DFT results

Ag3Pb [Fm-3m] | DFT-PBE (remark: doubtful: the cell and its end members may not have kept one structure) | alloy formation energy referenced to the Im-3m phases of lead and silver: 49.61 meV/atom
AgPb [Pm-3m] | EAM (force field) | alloy formation energy referenced to the Im-3m phases of lead and silver: 29.42 meV/atom